DFT results

When a Zn atom (bonded to 4 O; to 5 O without the defect; 2.41 Å from the defect) at an O vacancy (charge +2; the missing O was bonded to 2 Ga and 2 Zn; nearest metals Ga at 2.1 Å, Ga at 2.3 Å, Zn at 2.4 Å, Zn at 2.7 Å and Ga at 3.6 Å) in amorphous Ga-Zn mixed oxide with a molar Ga-to-Zn ratio of 2:1 is calculated with r²SCAN (remark: such values missed their lab check; a learned potential made the glass), the C_Q (e²qQ/h) of ⁶⁷Zn is -23.3 MHz and the asymmetry η_Q of the quadrupole coupling tensor is 0.31.
We ran HSE06 on r2SCAN geometries on a Zn atom (bonded to 4 O; 3.58 Å from the defect) at interstitial H (charge -1; as H on metal; nearest metals In at 1.8 Å, In at 2.0 Å, Zn at 2.9 Å, Zn at 3.1 Å and In at 3.4 Å) in amorphous In-Zn mixed oxide with a molar In-to-Zn ratio of 2:1 (remark: such values missed their lab check; a learned potential made the glass; usually not the lowest form at this charge) and found that its C_Q (e²qQ/h) of ⁶⁷Zn is 20.9 MHz.
We ran LAK on r2SCAN geometries on a Zn atom (bonded to 5 O; to 4 O without the defect; 2.40 Å from the defect) at interstitial H (charge -1; as a hydroxyl; nearest metals Zn at 2.4 Å, In at 2.5 Å, In at 2.5 Å, Ga at 2.7 Å and Ga at 2.7 Å) in amorphous indium gallium zinc oxide with an atomic ratio of In:Ga:Zn = 2:3:1 (remark: such values missed their lab check; a learned potential made the glass; metals trap two of the electrons, and in HSE06 such forms are almost never as stable as charge +1) and found that its C_Q (e²qQ/h) of ⁶⁷Zn is 16.5 MHz.
When a Zn atom (bonded to 4 O; 3.24 Å from the defect) at interstitial H (charge -1; as a hydroxyl; nearest metals Zn at 2.2 Å, Zn at 2.5 Å, Ga at 2.7 Å, Ga at 2.8 Å and Ga at 3.0 Å) in amorphous Ga-Zn mixed oxide with a molar Ga-to-Zn ratio of 1:1 is calculated with LAK on r2SCAN geometries (remark: such values missed their lab check; a learned potential made the glass; metals trap two of the electrons), the C_Q (e²qQ/h) of ⁶⁷Zn is 22.2 MHz.
We ran LAK on r2SCAN geometries on a Zn atom (bonded to 3 O; to 4 O without the defect; 2.44 Å from the defect) at an O vacancy holding one H (charge +1; as H on metal; the missing O was bonded to 1 Ga and 2 Zn; nearest metals Ga at 1.8 Å, Zn at 1.9 Å, Zn at 2.4 Å, Zn at 3.3 Å and Zn at 3.4 Å) in amorphous Ga-Zn oxide (Ga:Zn = 1:2) (remark: such values missed their lab check; a learned potential made the glass) and found that its C_Q (e²qQ/h) of ⁶⁷Zn is 58.4 MHz.
We ran LAK on r2SCAN geometries on a Zn atom (bonded to 4 O; to 5 O without the defect; 3.65 Å from the defect) at an O vacancy holding two H (charge 0; as two H on metals; the missing O was bonded to 1 Ga and 3 Zn; nearest metals Ga at 1.8 Å, Zn at 2.0 Å, Zn at 2.7 Å, Zn at 2.8 Å and Zn at 3.1 Å) in amorphous Ga-Zn mixed oxide with a molar Ga-to-Zn ratio of 1:5 (remark: such values missed their lab check; a learned potential made the glass) and found that its C_Q (e²qQ/h) of ⁶⁷Zn is 13.1 MHz.
When a Zn atom (bonded to 4 O; 3.15 Å from the defect) at an O vacancy holding two H (charge 0; as two H on metals; the missing O was bonded to 4 Zn; nearest metals Zn at 1.7 Å, Zn at 2.0 Å, Zn at 2.5 Å, Zn at 3.1 Å and Zn at 3.4 Å) in amorphous In-Zn oxide (In:Zn = 1:3) is calculated with LAK on r2SCAN geometries (remark: such values missed their lab check; a learned potential made the glass; includes a lasting rearrangement of the glass), the C_Q (e²qQ/h) of ⁶⁷Zn is -11.2 MHz.
When a Zn atom (bonded to 4 O; 3.77 Å from the defect) at an O vacancy (charge 0; the missing O was bonded to 1 Ga and 2 Zn; nearest metals Zn at 1.3 Å, Ga at 1.6 Å, Ga at 2.8 Å, Zn at 2.9 Å and Zn at 3.4 Å) in amorphous indium gallium zinc oxide with an atomic ratio of In:Ga:Zn = 1:3:6 is calculated with LAK on r2SCAN geometries (remark: such values missed their lab check; a learned potential made the glass; the sign means little, as η is near 1), the C_Q (e²qQ/h) of ⁶⁷Zn is 18.1 MHz.
We ran r²SCAN on a Zn atom (bonded to 3 O; to 4 O without the defect; 1.72 Å from the defect) at an O vacancy (charge 0; the missing O was bonded to 1 In, 1 Ga and 1 Zn; nearest metals Ga at 1.7 Å, Zn at 1.7 Å, In at 2.9 Å, Ga at 3.1 Å and Ga at 3.2 Å) in amorphous indium gallium zinc oxide with an atomic ratio of In:Ga:Zn = 1:2:1 (remark: such values missed their lab check; a learned potential made the glass; includes a lasting rearrangement of the glass) and found that its C_Q (e²qQ/h) of ⁶⁷Zn is 11.1 MHz and its asymmetry η_Q of the quadrupole coupling tensor is 0.60.
When a Zn atom (bonded to 4 O; 3.99 Å from the defect) at an O vacancy (charge 0; the missing O was bonded to 3 In and 1 Zn; nearest metals In at 2.0 Å, In at 2.2 Å, In at 2.5 Å, Zn at 3.3 Å and In at 3.5 Å) in amorphous In-Zn mixed oxide with a molar In-to-Zn ratio of 5:1 is calculated with HSE06 on r2SCAN geometries (remark: such values missed their lab check; a learned potential made the glass; it may ionize in a larger cell), the C_Q (e²qQ/h) of ⁶⁷Zn is 24.9 MHz.
We ran r²SCAN on a Zn atom (bonded to 4 O; 2.24 Å from the defect) at an O vacancy (charge +2; the missing O was bonded to 1 In, 1 Ga and 2 Zn; nearest metals Zn at 1.9 Å, Zn at 2.2 Å, Ga at 2.4 Å, In at 2.6 Å and Zn at 3.1 Å) in amorphous indium gallium zinc oxide with an atomic ratio of In:Ga:Zn = 5:1:6 (remark: such values missed their lab check; a learned potential made the glass) and found that its C_Q (e²qQ/h) of ⁶⁷Zn is 44.3 MHz and its asymmetry η_Q of the quadrupole coupling tensor is 0.16.
We ran r²SCAN on a Zn atom (bonded to 4 O and 1 H; to 5 O without the defect; 2.15 Å from the defect) at an O vacancy holding one H (charge +1; as H on metal; the missing O was bonded to 1 In and 3 Zn; nearest metals Zn at 1.7 Å, Zn at 2.0 Å, Zn at 2.3 Å, In at 2.8 Å and In at 3.1 Å) in amorphous In-Zn mixed oxide with a molar In-to-Zn ratio of 1:2 (remark: such values missed their lab check; a learned potential made the glass; includes a lasting rearrangement of the glass) and found that its C_Q (e²qQ/h) of ⁶⁷Zn is 29.5 MHz and its asymmetry η_Q of the quadrupole coupling tensor is 0.31.
When a Zn atom (bonded to 4 O; 3.64 Å from the defect) at an O vacancy with one H 3.4 Å away (charge -1; as H on metal; the missing O was bonded to 1 In, 1 Ga and 2 Zn; the metals nearest to the vacant site are In at 1.4 Å, In at 2.1 Å, In at 2.1 Å, Zn at 3.0 Å and Ga at 3.4 Å) in amorphous indium gallium zinc oxide with an atomic ratio of In:Ga:Zn = 4:2:3 is calculated with HSE06 on r2SCAN geometries (remark: such values missed their lab check; a learned potential made the glass; metals trap two of the electrons, and in HSE06 such forms are almost never as stable as charge +1; the sign means little, as η is near 1), the C_Q (e²qQ/h) of ⁶⁷Zn is 24.0 MHz.
We ran r²SCAN on a Zn atom (bonded to 4 O; 3.15 Å from the defect) at interstitial H (charge -1; as H on metal; nearest metals Zn at 1.6 Å, In at 1.9 Å, Zn at 2.2 Å, Zn at 3.1 Å and In at 3.2 Å) in amorphous In-Zn oxide (In:Zn = 1:5) (remark: such values missed their lab check; a learned potential made the glass; usually not the lowest form at this charge; includes a lasting rearrangement of the glass) and found that its C_Q (e²qQ/h) of ⁶⁷Zn is -11.6 MHz and its asymmetry η_Q of the quadrupole coupling tensor is 0.51.
When a Zn atom (bonded to 4 O; 3.28 Å from the defect) at an O vacancy holding one H (charge +1; as H on metal; the missing O was bonded to 1 Ga and 2 Zn; nearest metals Ga at 1.8 Å, Zn at 2.1 Å, Zn at 2.8 Å, Zn at 3.2 Å and Zn at 3.3 Å) in amorphous indium gallium zinc oxide with an atomic ratio of In:Ga:Zn = 1:1:4 is calculated with LAK on r2SCAN geometries (remark: such values missed their lab check; a learned potential made the glass), the C_Q (e²qQ/h) of ⁶⁷Zn is -16.4 MHz.
We ran r²SCAN on a Zn atom (bonded to 5 O at 1.91 to 2.30 Å) in amorphous indium gallium zinc oxide with an atomic ratio of In:Ga:Zn = 10:1:1 (defect-free, quenched sample 5) (remark: such values missed their lab check; a learned potential made the glass) and found that its C_Q (e²qQ/h) of ⁶⁷Zn is -26.4 MHz and its asymmetry η_Q of the quadrupole coupling tensor is 0.39.